[rev-vdW-DF2] CH3NH(ads) → CH2NH(ads) + H(ads) on Si-terminated PtSi(011) (axes b < a < c) (remark: this method missed its lab check): activation energy (E_a) relative to the adsorbed reactant state = 0.85 eV
[transition-state theory on HSE06-D3(BJ)//r2SCAN+rVV10] non-crystalline SiO2 with 4.1 surface OH groups per square nanometer, reaction O-[C4H12NSi]* + Hf(MeCp)2Me(OMe) → O-Hf(MeCp)2(OMe)* + [C4H12NSi]Me (Hf(MeCp)2Me(OMe) = methoxo(methyl)bis(methylcyclopentadienyl)hafnium) at a full inhibitor layer of bis(dimethylamino)dimethylsilane (bound by SiMe2(NMe2)2 + H* → SiC4H12N* + C2H7N; 2.1 per nm²), at a gas pressure of 10 Pa, in a 1.45 nm² simulation cell (remark: not checked against measurements; a higher saddle may lie on the way; an unconfirmed saddle; one patch of a glass that a learned potential made; the slab has a lower form; with estimated vibrations): log10 of the net rate per site in s⁻¹ at 150 °C, ignoring competing reactions = -26.9, log10 of the net rate per site in s⁻¹ at 250 °C, ignoring competing reactions = -22.2, log10 of the net rate per site in s⁻¹ at 350 °C, ignoring competing reactions = -18.9
[DFT-r2SCAN] molybdenum, substitutional Mn dopant: solute local moment = 3.4 μ_B, change in total magnetic moment due to the defect = 3.1 μ_B
[DFT-r2SCAN] amorphous InGaZnO4, O atom (bonded to 1 In, 1 Ga and 1 Zn; 2.71 Å from the defect) at an O vacancy holding two H (charge 0; as two H on metals; the missing O was bonded to 1 In, 1 Ga and 1 Zn; nearest metals Ga at 1.9 Å, Zn at 2.3 Å, In at 2.5 Å, Ga at 2.8 Å and Ga at 3.1 Å) (remark: not checked against measurements; a learned potential made the glass; includes a lasting rearrangement of the glass; with the core hole its sign may differ): O 1s XPS binding energy shift (initial-state approximation) referenced to the mean of all O sites in the defect-free film = 0.23 eV, initial-state O 1s core-level shift (CLS) from the same atom's binding energy in the pristine structure = -0.06 eV
[r2SCAN+rVV10] clean (110) surface of rutile-phase TiO2 following HF adsorption to a coverage of 1.7 molecules/nm², in-plane supercell area: 1.15 nm2 (remark: a rebuilt layer, which a real surface needn't reach; sensitive to the slab's thickness): vacuum level shift relative to the unmodified surface, referenced to the electrostatic potential deep in the slab = 0.02 eV
[PBEsol on rescaled r2SCAN geometries] AlMo3 (space group Pm-3n), unsupported Ø 0.79 nm nanowire with [100] axial orientation, made, 16-atom Al4Mo12 repeat unit (remark: this method missed its lab check on elements' work functions): workfunction ϕ = 4.19 eV
[PBEsol on r2SCAN geometries] vanadium aluminum carbide (space group P6_3/mmc), Ru-for-Al substitution (remark: not checked against measurements): solution energy of Ru relative to bulk Ru and bulk Al = 0.69 eV
[RPBE//rev-vdW-DF2] decomposition of adsorbed Al(acac)(CH3CH(CH2)CH3)2 to adsorbed Al(CH3CH(CH2)CH3)2 and adsorbed acetylacetonate on the Al/Co-terminated (110) surface of CoAl, acac: acetylacetonate (remark: this method puts whole depositions too far uphill): reaction energy E_rxn, non-interacting separate adsorbates = 0.36 eV